According to DFT-HSE06, Be on Si's site next to vanadium (V, which isn't a vacancy) on Si's site in 4H-SiC [P63mc] (4H polytype, charge -2, spin 1/2, on the hexagonal site of Si and the quasi-cubic site of Si, about Cs symmetry, nucleus: C with 3 Si at 1.85 to 1.88 Å and 1 V at 1.98 Å, 1.98 Å from the atom with the most spin, mean of 2 alike) has a smallest-magnitude principal value of the ¹³C hyperfine tensor of -13.5 MHz, an intermediate-magnitude principal value of the ¹³C hyperfine tensor of -16.6 MHz, an A(¹³C) principal value (largest in magnitude) of -17.1 MHz and a core polarisation term of the ¹³C isotropic HFCC of 2.81 MHz.
According to DFT-HSE06, N on C's site next to S on C's site in C [Fd-3m] (charge +2, spin 1/2, about C3v symmetry, nucleus: C with 4 C at 1.52 to 1.55 Å, 4.26 Å from the atom with the most spin, mean of 3 alike) has a smallest-magnitude principal value of the ¹³C hyperfine tensor of 13.5 MHz, an intermediate-magnitude principal value of the ¹³C hyperfine tensor of 13.7 MHz, an A(¹³C) principal value (largest in magnitude) of 20.2 MHz and a core polarisation term of the ¹³C isotropic HFCC of -1.59 MHz.
According to DFT-HSE06, a nearest-neighbor Ca_Hf–C_O pair in monoclinic HfO2 [P21/c] (charge -1, spin 1/2, on the O site with 3 Hf at a mean 2.08 Å, about C1 symmetry, nucleus: C with 1 O at 1.47 Å and 2 Hf at 2.14 to 2.22 Å, part of the defect and with the most spin) has a smallest-magnitude principal value of the ¹³C hyperfine tensor of 13.4 MHz, an intermediate-magnitude principal value of the ¹³C hyperfine tensor of 19.8 MHz, an A(¹³C) principal value (largest in magnitude) of 209 MHz and a core polarisation term of the ¹³C isotropic HFCC of -72.5 MHz.
At the DFT-HSE06 level, a nearest-neighbor Si_Zr–C_O pair in m-ZrO2 (charge +1, spin 1/2, on the O site with 4 Zr at a mean 2.21 Å, about C1 symmetry, nucleus: C with 1 O at 1.43 Å, 1 Si at 1.86 Å and 2 Zr at 2.38 to 2.79 Å, part of the defect and with the most spin) (remark: this charge is never the stable one) shows a smallest-magnitude principal value of the ¹³C hyperfine tensor of 30.8 MHz, an intermediate-magnitude principal value of the ¹³C hyperfine tensor of 36.1 MHz, an A(¹³C) principal value (largest in magnitude) of 236 MHz and a core polarisation term of the ¹³C isotropic HFCC of -78.0 MHz.
According to DFT-HSE06, C on Al's site next to Cl on O's site in α-Al2O3 [R-3c] (charge +1, spin 1/2, about C1 symmetry, nucleus: C with 3 O at 1.35 to 1.41 Å, part of the defect and with the most spin) has a smallest-magnitude principal value of the ¹³C hyperfine tensor of 528 MHz, an intermediate-magnitude principal value of the ¹³C hyperfine tensor of 529 MHz, an A(¹³C) principal value (largest in magnitude) of 763 MHz and a core polarisation term of the ¹³C isotropic HFCC of -79.8 MHz.